Calculated properties

TPSS run on YB2 [P6/mmm], on the lattice of MgB2 finished: density of states N(E) averaged over approximately E_F ± 0.2 eV = 0.410 states/eV per atom, ⟨v_F⟩ = 5.549 10⁵ m/s
r²SCAN run on Si4C3Ge [Cm] finished: density of states N(E) averaged over approximately E_F ± 0.2 eV = 0.125 states/eV per atom
PBE+SOC run on TaCuAl2 [I4/mmm], keeping the TaTiAl2 lattice finished: density of states N(E) averaged over approximately E_F ± 0.2 eV = 1.174 states/eV per atom, ⟨v_F⟩ = 2.445 10⁵ m/s
PBE+D3(BJ) run on CdGa2As2 [Cmmm], under an applied pressure of 4 GPa (remark: doubtful) finished: density of states N(E) averaged over approximately E_F ± 0.2 eV = 0.386 states/eV per atom
LDA run on SnCdTiTe4 [R3m] finished: density of states N(E) averaged over approximately E_F ± 0.2 eV = 0.559 states/eV per atom, degree of spin polarisation around E_F = 43.70 %, largest local spin magnetic moment μ_spin = 0.354 μ_B
GFN1-xTB (tight binding) run on Nb2S3Se, sheet finished: density of states N(E) averaged over approximately E_F ± 0.2 eV = 1.344 states/eV per atom
LDA (VWN) run on hcp Pt [P63/mmc] finished: density of states N(E) averaged over approximately E_F ± 0.2 eV = 1.753 states/eV per atom
r²SCAN run on LaNi2P2 [I4/mmm], strained +3.6% in shear between [110] and [001] finished: density of states N(E) averaged over approximately E_F ± 0.2 eV = 0.396 states/eV per atom, energy relative to the unstrained structure = 6.509 meV/atom, τ_shear = 3.728 GPa
GGA-PBEsol run on MoVTe4 [P-6m2], biaxial ε_∥ = +0.75%, (0001) plane finished: density of states N(E) averaged over approximately E_F ± 0.2 eV = 0.254 states/eV per atom, degree of spin polarisation around E_F = -36.44 %, largest local spin magnetic moment μ_spin = 1.011 μ_B
revPBE run on NiSbSe4 [P2/m], +2.25% biaxial strain in the (001) plane, other dimensions held finished: density of states N(E) averaged over approximately E_F ± 0.2 eV = 0.569 states/eV per atom, energy relative to the unstrained structure = 6.640 meV/atom, average of the two in-plane principal stresses (tension taken as positive) = 1.817 GPa
LDA run on SnMoSSe3 [P3m1] finished: density of states N(E) averaged over approximately E_F ± 0.2 eV = 0.382 states/eV per atom
r²SCAN run on CuInO2 (copper indium oxide) [R3m] finished: density of states N(E) averaged over approximately E_F ± 0.2 eV = 0.352 states/eV per atom, ⟨v_F⟩ = 1.855 10⁵ m/s
LDA run on ZrTaGe2 [Pmmm] (remark: doubtful: the average over energy may be far from the value at the Fermi level itself, and can even change the other way) finished: density of states N(E) averaged over approximately E_F ± 0.2 eV = 0.525 states/eV per atom
r²SCAN run on AuCu2 [I4/mmm], [110] axis strained uniaxially by +1% finished: density of states N(E) averaged over approximately E_F ± 0.2 eV = 0.281 states/eV per atom, ⟨v_F⟩ = 10.83 10⁵ m/s
GGA-PBEsol run on V3MoO6 [R3], keeping the Nb3MoO6 lattice (remark: doubtful) finished: density of states N(E) averaged over approximately E_F ± 0.2 eV = 0.351 states/eV per atom, degree of spin polarisation around E_F = 51.33 %, largest local spin magnetic moment μ_spin = 1.319 μ_B
GGA-PBE run on PdNi3Ge4 [Pm], -1% uniaxial strain along [100] finished: density of states N(E) averaged over approximately E_F ± 0.2 eV = 0.323 states/eV per atom